Q: What does r²SCAN give for Zn2CdO3 in #36?
A: The ω_max(Γ) of the simulation cell is 538.0 cm⁻¹ and the formation energy referenced to the P63mc phases of ZnO and CdO is -1.234 meV atom⁻¹.

Q: What does PBEsol give for RbAuC2 in P42/mmc?
A: The ω_max(Γ) of the simulation cell is 2021 cm⁻¹.

Q: What does HSE06 give for Na2AuCoO4 in #8 ((100) in-plane biaxial strain of +1.5%, no out-of-plane cell relaxation)?
A: The ω_max(Γ) of the simulation cell is 691.0 cm⁻¹, the maximum spin magnetic moment on a single atom is 1.744 Bohr magnetons, the E_strain is 1.964 meV atom⁻¹ and the mean biaxial stress (tension positive) is 1.413 GPa.

Q: What does r²SCAN give for Al7GaC2O8 in #8?
A: The ω_max(Γ) of the simulation cell is 910.5 cm⁻¹ and the formation energy referenced to the Cmc21 phases of Al4CO4 and Ga4CO4 is 1.367 meV atom⁻¹.

Task: estimate the PBEsol result for CsCl-type ScAg.
Answer: ω_max(Γ) of the simulation cell 196.1 cm⁻¹, ν (Hill average) 0.336, longitudinal wave speed cL in a polycrystal 4.572 km/s, vt (polycrystal) 2.273 km/s and Debye characteristic temperature from elastic data 282.8 K

Task: estimate the PBEsol result for Zr2P2TeSe in #44.
Answer: ω_max(Γ) of the simulation cell 343.8 cm⁻¹

Task: estimate the HSE06 result for SnSiGe5C in #6.
Answer: ω_max(Γ) of the simulation cell 639.4 cm⁻¹ and formation energy referenced to the Pm phases of SnSi6C and SnGe6C 9.666 meV atom⁻¹

Q: What does PET-MAD-S 1.6 (machine-learned potential) give for ordered Cd0.75Hg0.25Te in #38?
A: The ω_max(Γ) of the simulation cell is 151.0 cm⁻¹ and the formation energy referenced to the P42/mnm phases of CdTe and HgTe is 2.375 meV atom⁻¹.

Q: What does AM05 give for YSc2Cu3O6 in #12?
A: The ω_max(Γ) of the simulation cell is 682.0 cm⁻¹ and the formation energy referenced to the R-3m phases of ScCuO2 and YCuO2 is 11.84 meV atom⁻¹.

Task: estimate the HSE06 result for Ba2Ra4As3I3 in #2.
Answer: ω_max(Γ) of the simulation cell 131.7 cm⁻¹ and formation energy referenced to the R-3m phases of Ra2AsI and Ba2AsI 2.400 meV atom⁻¹

In experiments on MnO (Fm-3m), the ordered moment is 4.79 μB (for Mn).
Task: estimate the PBEsol result for MnO in Cmc21.
Answer: ω_max(Γ) of the simulation cell 496.8 cm⁻¹ and maximum spin magnetic moment on a single atom 3.713 Bohr magnetons

Q: What does HSE06 give for Ca3SeSi3 in #65?
A: The ω_max(Γ) of the simulation cell is 650.8 cm⁻¹.